First-principles data

DFT-LDA predicts that Ag$_3$Cu$_3$Sn$_2$ (space group Pmm2, #25) (remark: without LO-TO splitting) has a top zone-centre optical mode of 193 cm^-1.
DFT (r2SCAN) gives HfWO$_5$ (space group Pmn2$_1$, #31) (biaxial ε$_∥$ = -1%, (100) plane) a volume per atom of 14.0 Å^3/atom.
DFT-LDA gives BAs (space group P63/mmc) (+0.5% biaxial strain in the (0001) plane) a wavenumber of the lowest-lying optical phonon at the Brillouin zone centre (negative if imaginary) of 22.99 cm^-1.
DFT (r2SCAN) gives LiVAs$_2$O$_7$ (space group P2$_1$, #4) a maximum local spin moment of 1.840 Bohr magnetons.
r2SCAN+rVV10 gives Sn2WMoSe8 (space group Imm2) a longest Mo bond length in the first coordination shell of 2.603 Å.
HSE06@PBE gives SrZnTe$_2$ (space group P3m1, #156) (under 0.5 GPa pressure) a calculated minimum direct band gap of 1.490 eV.
PET-OMat-S (machine-learned potential) gives VMn$_5$Co$_4$ (space group P4/mmm, #123) a Hill-averaged shear modulus G$_H$ of 83.26 GPa, an aggregate Young's modulus Y (VRH) of 215.0 GPa, an elastic modulus C$_{11}$ of 254.5 GPa, an elastic modulus C$_{12}$ of 125.3 GPa, an elastic modulus C$_{13}$ of 128.7 GPa and an elastic modulus C$_{33}$ of 268.0 GPa.
HSE06@PBE predicts that Sn$_3$GeSi$_2$N$_8$ (space group Pm, #6) (biaxial ε$_∥$ = +3%, (001) plane) has a calculated bandgap energy of 2.47 eV.
GFN1-xTB (tight binding) gives GeSi$_9$ (space group R3m, #160) a calculated minimum direct band gap of 1.141 eV.
rigid-ion Morse (force field) predicts that GeSi$_3$O$_8$ (space group C2, #5) (biaxial ε$_∥$ = -2.4%, (001) plane) has a volume per atom of 13.7 Å^3/atom.
MACE-MPA-0 (machine-learned potential) predicts that Tl$_2$OsCl$_3$Br$_3$ (space group Fmm2, #42) has a formation energy from the elements of -0.77 eV atom⁻¹.
rigid-ion Morse (force field) predicts that ScZnAlO4 (space group R3m) (-3.6% biaxial strain in the (0001) plane, other dimensions held) has a strain energy per atom of 44.32 meV atom⁻¹ and a direction-averaged in-plane stress σ$_{ip}$ (positive for tension) of -20.35 GPa.